Simulation summary

| formula | space group | method | states at the Fermi level [per eV per atom] |
|---|---|---|---|
| Y4Co2Zn3 | P2/m, No. 10 | r²SCAN | 0.60 |